Calculated properties

cubic BN, pair made of O replacing N and Si replacing B (ON–SiB), charge +1, spin 1/2, about Cs symmetry, nucleus: B with 4 N at 1.56 to 1.58 Å, 2.44 Å from the atom with the most spin by HSE (remark: this charge is never the stable one; in a test radical the isotropic part was over 25% off the all-electron value) → isotropic ¹¹B hyperfine coupling a 4.93 MHz, axial ¹¹B hyperfine coupling b (A∥ = a + 2b) 0.52 MHz